{"compound": "V_O near the a-SiO₂/a-InGaZnO₄ interface", "system": "1.2 Å into the amorphous InGaZnO4 from interface 2", "method": "TASK", "remark": "one site in one model; includes a wider rearrangement of the stack; a lower structure may be missing; the same calculation in HSE06 missed its lab check", "ε(+2/0) − E_VBM, a-InGaZnO₄ [eV]": 1.02}